Task: estimate the r2SCAN with semicore states result for an In atom (bonded to 5 O at 2.00 to 2.27 Å) in amorphous InGaZnO4 with a low mass density of 4.75 g cm⁻³ (pristine structure from quench run 5) (remark: such values missed their lab check, which had only other elements; a learned potential made the glass).
Answer: quadrupole coupling C_Q of ¹¹⁵In -341 MHz